Simulation summary

compound & symmetry & case & functional & remark & result \\
\hline
monoclinic O6 Pb2 Sc1 Ta1 & P2$_{1}$/c, no. 14 & pressure: 6 GPa & PBEsol & - & enthalpy relative to the Fm-3m structure -26.29 meV/atom \\
trigonal Co5 Ni3 Pt2 & P3m1, no. 156 & pressure: 20 GPa & SevenNet-0 (machine-learned potential) & - & volume 11.1 Å³ per atom \\
rhombohedral Ga2 O6 Sr3 & R$\bar{3}$c, no. 167 & - & HSE06 & - & volume 15.7 Å³ per atom \\
Hf2Zr2CN3 & P3m1 & - & MACE-MPA-0 (machine-learned potential) & without LO-TO splitting & highest zone-center phonon 631 cm⁻¹ \\
Ta2FeSi2 & P4/mbm & - & PBEsol & - & formation energy -0.55 eV per atom \\
monoclinic As4 Re1 Rh3 & Pm, no. 6 & - & r2SCAN & - & bulk modulus 178 GPa \\
tetragonal ordered CdS$_{0.8}$Se$_{0.2}$ & I4/m, no. 87 & uniaxial strain ∥ [001]: -2% & mBJ & - & calculated band gap 1.34 eV \\
beta-vanadium pentoxide & - & under uniaxial strain of +3% in the [010] direction, other dimensions fixed & MACE-MPA-0+D3(BJ) (machine-learned potential) & - & energy relative to the unstrained cell 6.696 meV/atom; uniaxial stress, positive in tension 5.951 GPa \\
BaMg2LaCo & P4/mmm & - & SevenNet-l3i5 (machine-learned potential) & - & bulk modulus 33 GPa \\
monoclinic Hf3 Pt1 S4 Te4 & P2/m, no. 10 & - & LDA & - & density of states within about 0.4 eV of the Fermi level 0.300 states/eV per atom \\
Chevrel-phase NpMo$_{6}$Se$_{8}$ & R$\bar{3}$, no. 148 & (0001) plane strained biaxially by +1% & PBEsol & - & calculated band gap 0.00 eV \\
In2S3 & R-3c & -1% uniaxial strain along [11-20] & r2SCAN & - & hole mass (harmonic mean over directions) 0.703 m_e; energy relative to the unstrained cell 0.599 meV/atom; uniaxial stress, positive in tension -0.831 GPa \\
rhombohedral magnesium manganite & R3m, no. 160 & - & r2SCAN & not the ground state & density 4.415 g/cm³; mean distance to the nearest neighbour 1.968 Å; lattice constant a 5.964 Å; lattice constant c 14.52 Å; mean distance from the Mn site to its first shell of neighbours 1.995 Å \\
trigonal Al2 Cu3 Ti5 & P3m1, no. 156 & - & TM & - & density of states within about 0.2 eV of the Fermi level 0.794 states/eV per atom \\
triclinic C$_{24}$H$_{16}$F$_{4}$I$_{2}$N$_{2}$ & P$\bar{1}$, no. 2 & uniaxial strain ∥ [010]: -1.2% & MS-PBEl & doubtful: the cells may differ in a second way, such as a distortion that only some of them made, so their differences needn't come from the stated change & hole mass (harmonic mean over directions) 5.466 m_e \\
GdMnRuGa2 & I-4m2 & - & PBEsol & - & density of states within about 0.2 eV of the Fermi level 0.555 states/eV per atom; spin polarisation near the Fermi level -2.32 %; largest spin moment on one atom 6.935 μB \\